First-principles data

At the PET-MAD-S 1.6 (machine-learned potential) level, tetragonal BaCdPt in P4/nmm (remark: without LO-TO splitting) shows a top zone-centre optical mode of 134 cm-1.